Calculated properties

monoclinic InGaZnO4 [#10], Zn_{Ga}–V_{O} center, Ga and Zn ordered in rows, charge +1, on the O site with 2 Ga at 1.88 to 2.15 Å and 2 Zn at 1.97 Å, atom: Zn with 4 O at 1.94 to 2.08 Å, part of the defect by DFT-r2SCAN → Bader charge of Zn (ground state) 1.28 e, change in the Bader charge of Zn (from the perfect crystal) -0.05 e